{"compound": "rhombohedral YOF", "space_group": "R3̄m", "system": "interstitial silver (Agᵢ), chemical potentials referenced to the elemental phases", "method": "r2SCAN with HSE06 band edges", "remark": "a lower state may be missing; not checked against measurements", "defect formation energy with E_F halfway between the VBM and CBM [eV]": 4.05, "energetically most favorable charge state, Fermi level halfway between VBM and CBM [e]": 1}